First-principles data

Task: estimate the RPBE on r2SCAN+rVV10 geometries result for a shorted capacitor of polar (Pca21) Hf0.5Zr0.5O2 (001) between Ti-ended TiN(111) electrodes (8 cation planes thick, ordered alloy, rock-salt TiN strained to fit the film, abrupt single-domain model, polarization counted from cubic fluorite, polarized from bottom to top, with one added H atom between cation planes 4 and 5 from the bottom, one per 79 Å², neutral cell) (remark: not checked against measurements; the film became distorted at an interface).
Answer: formation energy of the added H (relative to H2 at 0 K, uncorrected) 2.13 eV